Computed values

At the r²SCAN level, the amorphous Ta0.9Al0.1O2.4–4H-SiC interface (remark: a learned potential made the glass) shows an insulator density of 6.533 g/cm3 and a gate dielectric optical permittivity ε_opt of 3.785. According to r²SCAN+rVV10, the LaCu2(0001)/Ta2O5(100) interface (remark: this method failed a lab check: work of separation) has a work of separation of 1.71 J m-2. At the r²SCAN+rVV10 level, Fm-3m Ni(110) on F-43m CdSe(110) (remark: this method failed a lab check: work of separation) shows a work of separation of 1.93 J m-2. At the r²SCAN+rVV10 level, Fd-3m Pd13Te3(100) on Fm-3m LiF(100) (remark: this method failed a lab check: work of separation) shows a work of separation of 0.38 J m-2.